ZrTiO4 (zirconium titanate) in I41/a, #88, (001) facet, 7.8 Å thick layer by rigid-ion Morse (force field) → surface formation energy 1.25 J/m^2
Ca2CuO3 (dicalcium cuprate) in Immm, #71, (010) facet, 5.7 Å thick layer by revPBE (remark: doubtful: it includes the strain energy of another functional's geometry) → surface formation energy 1.15 J/m^2
Ga3Al2As3Sb2 in I-4m2, #119, (100) facet, 8.4 Å thick layer by DFT (PBE) → surface formation energy 0.52 J/m^2
PdNiGe2 in Pmn21, #31, (100) facet, 5.3 Å thick layer by DFT-LDA (remark: doubtful: it includes the strain energy of another functional's geometry) → surface formation energy 1.45 J/m^2
Ru2GaAl in P4/mmm, #123, (110) facet, 6.3 Å thick layer by DFT (PBE) (remark: doubtful: it includes the strain energy of another functional's geometry) → surface formation energy 2.00 J/m^2
hcp Ag in P63/mmc, (0001) surface, 9.6 Å film by DFT (PBE) → surface formation energy 0.73 J/m^2; vs measured: Ag (Fm-3m): mean surface energy 1.14 J/m²
moganite (silicon(IV) oxide) in C2/c, #15, (001) facet, 13.7 Å thick layer by SevenNet-0 (machine-learned potential) → surface formation energy 1.96 J/m^2; vs measured: SiO2 (phase not stated): mean surface energy 0.307 J/m² (silica)
Al3N2As in P3m1, #156, (11-20) facet, 8.2 Å thick layer by DFT (PBEsol) → surface formation energy 0.62 J/m^2
NbMo5 in P2/m, #10, (100) facet, 11.0 Å thick layer by DFT (PBEsol) (remark: doubtful: it includes the strain energy of another functional's geometry) → surface formation energy 3.52 J/m^2
SnPbSTe in R3m, #160, (11-20) facet, 4.4 Å thick layer by DFT-LDA → surface formation energy 0.31 J/m^2
TiO2-II in Pbcn, (100) surface, 11.3 Å film by DFT (PBEsol) → surface formation energy 1.31 J/m^2; vs measured: TiO2 (rutile, P42/mnm): mean surface energy 2.2 J/m² (calorimetry)
WMn in Cmmm, #65, (010) facet, 6.4 Å thick layer by DFT (PBEsol) → surface formation energy 3.19 J/m^2
Ti2NbN3 in I4/mmm, #139, (110) facet, 4.3 Å thick layer by DFT (PBEsol) → surface formation energy 1.44 J/m^2
InGaAsSb in P3m1, #156, (11-20) facet, 8.7 Å thick layer by PW91 (remark: doubtful: it includes the strain energy of another functional's geometry) → surface formation energy 0.27 J/m^2
CoPt2Ni in Pmmm, (110) surface, 8.6 Å film by PET-OMat-S (machine-learned potential) → surface formation energy 1.70 J/m^2
monoclinic GaAlO3 in C2/m, #12, (100) facet, 5.9 Å thick layer by DFT (PBEsol) → surface formation energy 0.52 J/m^2